DFT results

* Au2AlPbO4 [P-6m2], 2 + 2 superlattice: DFT (PBE) ρ_calc 10.15 g/cc, mean nearest-neighbor separation 2.077 angstrom, length of lattice vector a 3.180 angstrom, c-axis length 25.85 angstrom, mean interatomic distance between lead and its 6 nearest neighbouring atoms 2.337 angstrom, mean interatomic distance between aluminum and its 6 nearest neighbouring atoms 2.036 angstrom